DFT results

1. MoTiS2Te2 (P-6m2), aluminum incorporated on the molybdenum sublattice (Al_Mo), substitution level 1/4: rev-vdW-DF2 DOS near E_F (about ±0.4 eV) 0.708 states/eV per atom, DOS spin polarization near E_F 6.60 %, total magnetic moment per cell 0.749 μ_B, maximum local spin moment 0.163 μ_B
2. Cu3AsS4 (I-42m), I substituting for S, 1 in 16: TASK DOS near E_F (about ±0.4 eV) 0.273 states/eV per atom
3. W3NbS3Se5 (Pm): r2SCAN+rVV10 DOS near E_F (about ±0.4 eV) 0.235 states/eV per atom
4. ScHfPt6 (P4/mmm), neutral Pt vacancy (next to 2 Hf, 8 Pt and 2 Sc), 32-atom cell: r2SCAN+SOC DOS near E_F (about ±0.4 eV) 0.407 states/eV per atom
5. MgZn2-type Tc2Sc, neutral scandium vacancy (V_Sc), periodic cell with 36 atoms: vdW-DF3-opt1 DOS near E_F (about ±0.4 eV) 0.926 states/eV per atom
6. ordered Ta0.5Nb1.5C (Pmn2_1), neutral niobium-on-tantalum antisite (Nb_Ta), periodic cell with 24 atoms: HSE06 DOS near E_F (about ±0.4 eV) 0.209 states/eV per atom
7. BiPtCa4O (I4mm): vdW-DF2 DOS near E_F (about ±0.4 eV) 0.328 states/eV per atom
8. MgPt9Al2 (P4/mmm), neutral Al vacancy, 48-atom cell: HSE06 DOS near E_F (about ±0.4 eV) 0.550 states/eV per atom
9. NbScC2 (P6_3/mmc), tungsten incorporated on the scandium sublattice (W_Sc), substitution level 1/8: rVV10 DOS near E_F (about ±0.4 eV) 0.361 states/eV per atom
10. VMoW2Se8 (Pmm2), antimony incorporated on the tungsten sublattice (Sb_W) (site 2 of 2), substitution level 1/4: r²SCAN DOS near E_F (about ±0.4 eV) 0.433 states/eV per atom
11. Fe2B3 (P6_3/mmc): TM DOS near E_F (about ±0.4 eV) 0.369 states/eV per atom
12. Cr3WNb4N4 (P4mm), neutral chromium vacancy (V_Cr) (site 3 of 3), periodic cell with 48 atoms: r²SCAN DOS near E_F (about ±0.4 eV) 0.374 states/eV per atom